DFT results

| Compound | Space group | System | Method | Result |
|---|---|---|---|---|
| TiAg2 | P-3m1 | (0001) facet | r2SCAN+D4 | vacuum work function 3.74 eV |
| ScVO3 | P63mc | - | r2SCAN+U | density 4.22 g cm⁻³; energy above the lowest-energy combination of other phases 108 meV per atom |
| Co3Cu5 | P-3m1 | - | r²SCAN | density 9.17 g cm⁻³; energy above the lowest-energy combination of other phases 15 meV per atom; cohesive energy E_c 4.19 eV atom⁻¹; density of states at the Fermi level 0.44 per eV per atom |
| Li2Ru2Si2B | I4/mmm | - | r²SCAN | net magnetic moment μ 0.00 Bohr magnetons per atom |
| GdBiO3 | Cc | - | r²SCAN | elastic shear modulus 40 GPa; tensile modulus 107 GPa |
| InSiPS2 | P63/mmc | - | r2SCAN+rVV10 | heat of formation -0.29 eV atom⁻¹ |
| CaFeRuO4 | P21/m | - | r2SCAN+U | density 5.72 g cm⁻³; energy above the lowest-energy combination of other phases 90 meV per atom |
| FeIn2Se3S | P1 | - | r2SCAN+rVV10 | density 5.02 g cm⁻³; energy above the lowest-energy combination of other phases 45 meV per atom; cohesive energy E_c 3.65 eV atom⁻¹ |